DFT results

formula  symmetry  system  functional  remark  formation enthalpy [eV/atom]  expt.
Ta3CB2  Amm2  -  DFT (r2SCAN)  -  -0.40  -
In$_4$PAs$_2$Sb  No. 38  -  DFT (r2SCAN)  doubtful: it includes the strain energy of another functional's geometry  -0.31  -
ordered Sn$_{0.25}$Si$_{0.75}$O$_2$  No. 12  C2/m-type ordering  DFT (r2SCAN)  -  -2.55  -
WRuIrCo  Pmmm  -  PW91  doubtful: it includes the strain energy of another functional's geometry  -0.14  -
SrPbSn$_2$Se$_6$ (strontium lead tin selenide)  No. 123  -  DFT (r2SCAN)  doubtful: it includes the strain energy of another functional's geometry  -0.48  -
ZrNb$_2$CrN$_4$ (zirconium niobium chromium nitride)  No. 8  -  DFT-PBE  -  -0.91  -
In2PAs  P-4m2  -  SevenNet-l3i5 (machine-learned potential)  -  -0.24  -
CsAgFCl  No. 123  -  PBE+D3(BJ)  doubtful: it includes the strain energy of another functional's geometry  -1.34  -
InBN2  P3m1  -  SevenNet-l3i5 (machine-learned potential)  -  0.13  -
Pb$_2$TiSnO$_6$ (lead titanium tin oxide)  No. 25  -  DFT (LDA)  doubtful: it includes the strain energy of another functional's geometry  -2.15  -
K$_2$CrO$_4$ (potassium chromium oxide)  No. 63  -  DFT-PBEsol  -  -2.04  K2CrO4 (Pnma): formation enthalpy = -1403.7 kJ/mol (298 K)
WP (tungsten phosphide)  No. 187  -  PET-OMat-S (machine-learned potential)  -  -0.41  -